Calculated properties

ordered Sc₀.₅Al₀.₅N (space group P-3m1, trigonal), under biaxial strain of +0.75% in the (0001) plane by PET-OMAD-S (machine-learned potential) -> lowest zone-center optical phonon frequency (negative if imaginary) 120.5 cm^-1
KLaHf₂S₆ (space group P4/mmm, tetragonal) by DFT (PBEsol) -> lowest zone-center optical phonon frequency (negative if imaginary) -100.8 cm^-1
LaYO₃ (space group P3m1, trigonal) by DFT (PBEsol) -> lowest zone-center optical phonon frequency (negative if imaginary) 119.6 cm^-1, ε∞ (isotropic average) 4.708
ordered Ge₀.₅Sn₂.₅N₄ (space group R-3m, rhombohedral) by PET-OMat-S (machine-learned potential) -> lowest zone-center optical phonon frequency (negative if imaginary) 102.3 cm^-1